{"compound": "surface reaction H2_ads + O_ads → OH_ads + H_ads on W(110)", "method": "RPBE//rev-vdW-DF2", "activation barrier from the separately adsorbed reactants [eV]": 1.07}
{"compound": "gas-phase dissociative electron attachment e⁻ + BHEt2 → BHEt⁻ + C2H5", "method": "CCSD(T)//ωB97X-D3(BJ)", "remark": "not checked against measurements; a ground state's spin is unsure", "thermochemical threshold energy at 0 K [eV]": 4.05}
{"compound": "amorphous InGaZnO4 (cooled at 3 K/ps)", "system": "In atom (with a share of the trapped electrons; neighbours O at 2.06, 2.20, 2.27 and 2.54 Å; nearest metal In at 2.88 Å; 1.86 Å from the defect) at an O vacancy (charge 0; the missing O was bonded to 3 In; nearest metals In at 1.9 Å, In at 2.0 Å, In at 2.1 Å, Zn at 2.9 Å and Ga at 3.4 Å)", "method": "r2SCAN", "remark": "not checked against measurements; a learned potential made the glass; with the core hole its sign may differ", "initial-state In 1s binding-energy shift (relative to its element's mean in the defect-free film) [eV]": 0.54, "initial-state In 1s binding-energy shift (relative to the same atom without the defect) [eV]": 0.27}
{"compound": "OH-terminated amorphous SiO2 (4.1 OH nm⁻²)", "system": "full inhibitor layer of HCOOH (bound by HCOOH + OH* → CHO2* + H2O), A = 1.45 nm², θ = 4.1 molecules nm⁻²", "method": "optB88-vdW//r²SCAN+rVV10", "remark": "r2SCAN+rVV10 missed its lab check on layers' densities and losses; one patch of a glass that a learned potential made; the full layer is unfavourable at 200 °C and 100 Pa; the slab has a lower form", "mean reaction energy per molecule [eV]": 0.22, "reaction energy of putting back the most weakly held molecule [eV]": 0.34}